Formula  Method  Remark  Jump rate per path over the step edge to the lower terrace at 25 °C [s⁻¹]  Jump rate per path over the step edge to the lower terrace at 100 °C [s⁻¹]  Jump rate per path over the step edge to the lower terrace at 250 °C [s⁻¹]  Jump rate per path over the step edge to the lower terrace at 400 °C [s⁻¹]
lone Zn adatom at a step of Al(100) whose edge runs along a close-packed row  transition-state theory on RPBE with r²SCAN+rVV10's prefactor  the same calculation in r2SCAN+rVV10 missed its lab check on barriers  61000  2.5e+06  1.7e+08  1.8e+09